{"compound": "Li2MgSiSe4", "space_group": "Pmn21", "method": "TASK", "computed energy difference ΔEg between the smallest direct and fundamental band gaps in TASK [eV]": 0.01}
{"compound": "AgAlTe2", "space_group": "I-42d", "system": "(110) surface", "method": "HSE06, as a correction to r2SCAN+rVV10", "ionization energy (HSE06) [eV]": 5.66, "HSE06 electron affinity of the most stable surface [eV]": 3.54}
{"compound": "LaPt6Ga4", "space_group": "P-6m2", "method": "r²SCAN", "B0 [GPa]": 175}
{"compound": "Bi7Ga16CrS32", "space_group": "I4", "method": "r²SCAN", "remark": "the magnetic order is undecided", "maximum on-site magnetic moment [Bohr magnetons]": 3.20, "Js [T]": 0.03, "energy of the lowest non-ferromagnetic order relative to the ferromagnetic state [meV per magnetic atom]": 0.0}
{"compound": "ordered Sr0.25Ca0.75O", "space_group": "R-3m", "method": "HSE", "average volume per atom [Å³ per atom]": 14.6}
{"compound": "Ca7AuV8O16", "space_group": "C2/m", "method": "HSE", "maximum on-site magnetic moment [Bohr magnetons]": 2.23, "Js [T]": 0.00, "energy of the lowest non-ferromagnetic order relative to the ferromagnetic state [meV per magnetic atom]": -93}
{"compound": "WC-type ZrSe", "method": "GGA-PBEsol", "B0 [GPa]": 132}
{"compound": "TiFe", "space_group": "Pm-3m", "system": "(221) surface, no spin", "method": "r²SCAN", "surface formation energy [J/m²]": 3.25}
{"compound": "La2Fe2Si2C", "space_group": "C2/m", "method": "r²SCAN", "enthalpy of formation [eV atom⁻¹]": -0.51}
{"compound": "Hf36CoSi17C18", "space_group": "P-6m2", "system": "nonmagnetic calculation", "method": "r²SCAN", "calculated density [g/cc]": 10.69, "cohesive energy per atom [eV atom⁻¹]": 7.07, "electronic density of states at the Fermi level N(EF) [per eV per atom]": 0.337}
{"compound": "YAl3Ge3", "space_group": "R-3", "method": "r2SCAN+rVV10", "enthalpy of formation [eV atom⁻¹]": -0.35}
{"compound": "Fe2Co13", "space_group": "C2/m", "method": "r²SCAN", "B0 [GPa]": 207}
{"compound": "TiAlSi", "space_group": "Cmcm", "system": "(131) face", "method": "r²SCAN", "surface formation energy [J/m²]": 1.63}
{"compound": "Pm2TlTe", "space_group": "Cmcm", "method": "HSE", "remark": "4f levels left out", "computed band gap [eV]": 0.00}
{"compound": "ordered Mg1.5Cd1.5Ag", "space_group": "P-62m", "method": "r²SCAN", "enthalpy of formation [eV atom⁻¹]": -0.13}
{"compound": "Pb4Sb3", "space_group": "R-3m", "method": "r2SCAN+rVV10", "magnetic moment [Bohr magnetons per atom]": 0.00}